Q: What does HSE06 give for Sn substituting for Al in NiAs-type AlAs [P63/mmc] (1 in 18)?
A: The density of states N(E) averaged over approximately E_F ± 0.4 eV is 0.124 states/eV per atom.

Q: What does HISS give for a neutral Ge vacancy (site 2 of 5) in Ge₅Si₅C₂ [P1] (48-atom host supercell)?
A: The density of states N(E) averaged over approximately E_F ± 0.4 eV is 0.116 states/eV per atom.

Q: What does PBEsol give for InMg₄Sr₂Ge₃ [P4̄m2]?
A: The density of states N(E) averaged over approximately E_F ± 0.4 eV is 0.255 states/eV per atom.

Task: estimate the LDA result for NbTaC [P3m1].
Answer: density of states N(E) averaged over approximately E_F ± 0.4 eV 0.410 states/eV per atom

Q: What does LDA give for HfPdCuGa [F-43m]?
A: The density of states N(E) averaged over approximately E_F ± 0.4 eV is 0.381 states/eV per atom.

Task: estimate the rev-vdW-DF2 result for a neutral Y vacancy in YLaPS [R3m] (52-atom host supercell).
Answer: density of states N(E) averaged over approximately E_F ± 0.4 eV 0.317 states/eV per atom

Q: What does r²SCAN+SOC give for Pd₃IrAs₈ [R3̄]?
A: The density of states N(E) averaged over approximately E_F ± 0.4 eV is 0.327 states/eV per atom.

Task: estimate the r²SCAN+SOC result for Al₃Au₂Y [P6/mmm].
Answer: density of states N(E) averaged over approximately E_F ± 0.4 eV 0.254 states/eV per atom

Task: estimate the AM05 result for Cu₃SbSe₄ [Pmn2₁].
Answer: density of states N(E) averaged over approximately E_F ± 0.4 eV 0.378 states/eV per atom

Q: What does HSE06 give for MoCu₇Au₈ [I4/mmm] (middle dopant pair)?
A: The density of states N(E) averaged over approximately E_F ± 0.4 eV is 0.297 states/eV per atom.

Task: estimate the rVV10 result for Al₃ReU₂ [P6₃/mmc].
Answer: density of states N(E) averaged over approximately E_F ± 0.4 eV 1.547 states/eV per atom, spin polarization near the Fermi level 54.11 % and highest spin magnetic moment among all atomic sites 1.968 Bohr magnetons

Q: What does HISS give for a Sn-for-Nb substitution (site 2 of 3) in Nb₇Ti [I4/mmm] (1 of 28 replaced)?
A: The density of states N(E) averaged over approximately E_F ± 0.4 eV is 0.989 states/eV per atom.